Simulation summary

[r2SCAN meta-GGA] monoclinic Sc2IrSi2 (C2/m, monoclinic): average Bader volume of Sc = 11.3 Å^3, average Bader volume of Ir = 24.4 Å^3, average Bader volume of Si = 19.1 Å^3
[r2SCAN meta-GGA] monoclinic lithium rubidium molybdate (Cc, monoclinic): average Bader volume of Rb = 27.0 Å^3, average Bader volume of Li = 3.0 Å^3, average Bader volume of Mo = 11.6 Å^3, average Bader volume of O = 19.7 Å^3
[r²SCAN+rVV10] orthorhombic Ba2AuPaS5 (Cmc21, orthorhombic): average Bader volume of Ba = 26.0 Å^3, average Bader volume of Au = 24.1 Å^3, average Bader volume of Pa = 18.9 Å^3, average Bader volume of S = 27.8 Å^3
[r2SCAN meta-GGA] tetragonal SrCo2C2 (I4/mmm, tetragonal): average Bader volume of Sr = 16.8 Å^3, average Bader volume of Co = 9.6 Å^3, average Bader volume of C = 12.6 Å^3
[r²SCAN+U] tetragonal Sr2MnNbO6 (I4/m, tetragonal): average Bader volume of Sr = 15.8 Å^3, average Bader volume of Mn = 7.7 Å^3, average Bader volume of Nb = 8.7 Å^3, average Bader volume of O = 12.8 Å^3
[r²SCAN+rVV10] La2HgI6 (P-31m): average Bader volume of La = 23.3 Å^3, average Bader volume of Hg = 43.5 Å^3, average Bader volume of I = 55.1 Å^3
[r2SCAN meta-GGA] cubic ZrRuPdIn (F-43m, cubic): average Bader volume of Zr = 13.2 Å^3, average Bader volume of Ru = 20.5 Å^3, average Bader volume of Pd = 19.0 Å^3, average Bader volume of In = 16.5 Å^3
[r2SCAN meta-GGA] cubic terbium hexaboride (Pm-3m, cubic): average Bader volume of Tb = 16.4 Å^3, average Bader volume of B = 8.7 Å^3
[r2SCAN meta-GGA] hexagonal BaZn3F9 (P6/mmm, hexagonal): average Bader volume of Ba = 27.4 Å^3, average Bader volume of Zn = 8.0 Å^3, average Bader volume of F = 14.1 Å^3
[r2SCAN meta-GGA] orthorhombic BaSrMg10 (Pmmm, orthorhombic): average Bader volume of Ba = 32.9 Å^3, average Bader volume of Sr = 24.5 Å^3, average Bader volume of Mg = 28.5 Å^3
[r2SCAN meta-GGA] orthorhombic Pd8Sn2Bi (Immm, orthorhombic): average Bader volume of Pd = 17.3 Å^3, average Bader volume of Sn = 16.1 Å^3, average Bader volume of Bi = 19.0 Å^3
[r²SCAN+rVV10] tetragonal Ba2IrPtN (P4/mmm, tetragonal): average Bader volume of Ba = 24.5 Å^3, average Bader volume of Ir = 25.3 Å^3, average Bader volume of Pt = 34.1 Å^3, average Bader volume of N = 11.8 Å^3
[r²SCAN+rVV10] triclinic C14H12N4 (P-1, triclinic): average Bader volume of C = 9.9 Å^3, average Bader volume of H = 6.1 Å^3, average Bader volume of N = 17.8 Å^3
[r²SCAN+U] orthorhombic RbPbMoF6 (Imma, orthorhombic): average Bader volume of Rb = 28.7 Å^3, average Bader volume of Pb = 21.2 Å^3, average Bader volume of Mo = 13.2 Å^3, average Bader volume of F = 16.4 Å^3
[r²SCAN+rVV10] La4GeSeS2 (P2/m): average Bader volume of La = 23.2 Å^3, average Bader volume of Ge = 35.0 Å^3, average Bader volume of Se = 32.6 Å^3, average Bader volume of S = 29.4 Å^3
[r2SCAN meta-GGA] orthorhombic Ca2Pd2Pt (Immm, orthorhombic): average Bader volume of Ca = 13.8 Å^3, average Bader volume of Pd = 23.8 Å^3, average Bader volume of Pt = 28.8 Å^3
[r²SCAN+U] Cs3Pu4Br12 (Im-3): average Bader volume of Cs = 42.8 Å^3, average Bader volume of Pu = 24.3 Å^3, average Bader volume of Br = 43.5 Å^3
[r²SCAN+rVV10] triclinic C18H8BrCl2F3N4 (P-1, triclinic): average Bader volume of C = 9.6 Å^3, average Bader volume of H = 6.0 Å^3, average Bader volume of N = 15.9 Å^3, average Bader volume of Br = 35.8 Å^3, average Bader volume of Cl = 30.1 Å^3, average Bader volume of F = 15.6 Å^3
[r²SCAN+rVV10] GeNbTe (P4/nmm): average Bader volume of Ge = 16.9 Å^3, average Bader volume of Nb = 15.4 Å^3, average Bader volume of Te = 33.4 Å^3
[r2SCAN meta-GGA] hexagonal Y3Pd2Au3 (P-62m, hexagonal): average Bader volume of Y = 14.8 Å^3, average Bader volume of Pd = 22.9 Å^3, average Bader volume of Au = 26.5 Å^3
[r2SCAN meta-GGA] orthorhombic TaVW3 (Cmcm, orthorhombic): average Bader volume of Ta = 14.4 Å^3, average Bader volume of V = 10.4 Å^3, average Bader volume of W = 17.9 Å^3
[r²SCAN+rVV10] monoclinic Tl3NpSb2Se6 (C2/m, monoclinic): average Bader volume of Tl = 30.5 Å^3, average Bader volume of Np = 22.3 Å^3, average Bader volume of Sb = 22.5 Å^3, average Bader volume of Se = 31.3 Å^3
[r2SCAN meta-GGA] Sr2CaNbO6 (C2/m): average Bader volume of Sr = 17.2 Å^3, average Bader volume of Ca = 11.1 Å^3, average Bader volume of Nb = 8.7 Å^3, average Bader volume of O = 15.0 Å^3
[r2SCAN meta-GGA] trigonal Tl3PbCd2F9 (P-3m1, trigonal): average Bader volume of Tl = 30.5 Å^3, average Bader volume of Pb = 21.7 Å^3, average Bader volume of Cd = 13.8 Å^3, average Bader volume of F = 15.6 Å^3
[r²SCAN+rVV10] rhombohedral Tl4Bi3SbSe8 (R-3m, rhombohedral): average Bader volume of Tl = 30.2 Å^3, average Bader volume of Bi = 24.0 Å^3, average Bader volume of Sb = 22.9 Å^3, average Bader volume of Se = 31.4 Å^3
[r²SCAN+rVV10] monoclinic BaAg2SiTe3S (Cm, monoclinic): average Bader volume of Ag = 24.2 Å^3, average Bader volume of Ba = 28.6 Å^3, average Bader volume of Si = 12.3 Å^3, average Bader volume of Te = 38.8 Å^3, average Bader volume of S = 29.9 Å^3
[r²SCAN+rVV10] monoclinic TlAgAcBr5 (C2/c, monoclinic): average Bader volume of Tl = 32.8 Å^3, average Bader volume of Ag = 23.9 Å^3, average Bader volume of Ac = 25.6 Å^3, average Bader volume of Br = 40.4 Å^3
[r2SCAN meta-GGA] orthorhombic PrAuAl (Pnma, orthorhombic): average Bader volume of Pr = 21.3 Å^3, average Bader volume of Au = 33.0 Å^3, average Bader volume of Al = 13.4 Å^3
[r2SCAN meta-GGA] tetragonal Sc5Ru4Al (P4/mmm, tetragonal): average Bader volume of Sc = 10.4 Å^3, average Bader volume of Ru = 23.4 Å^3, average Bader volume of Al = 23.9 Å^3
[r2SCAN meta-GGA] tetragonal WFeRh2 (I4/mmm, tetragonal): average Bader volume of W = 13.9 Å^3, average Bader volume of Fe = 10.5 Å^3, average Bader volume of Rh = 15.4 Å^3
[r2SCAN meta-GGA] Sr2CuAu3Ge4 (P-4m2): average Bader volume of Sr = 18.6 Å^3, average Bader volume of Cu = 16.3 Å^3, average Bader volume of Au = 25.5 Å^3, average Bader volume of Ge = 19.6 Å^3
[r²SCAN+rVV10] monoclinic NaAuGeTe3 (P21/m, monoclinic): average Bader volume of Na = 11.0 Å^3, average Bader volume of Au = 25.8 Å^3, average Bader volume of Ge = 21.2 Å^3, average Bader volume of Te = 39.5 Å^3